Simulation summary

[DFT-r2SCAN] WC-type TaN, arsenic–vacancy complex (As_N–V_N), in the lowest form on its migration path (remark: a doubtful electronic state; not checked against measurements): site-projected magnetic moment at the solute, μ_solute = 0.0 μ_B, ΔM_tot (defective minus pristine cell) = 0.7 μ_B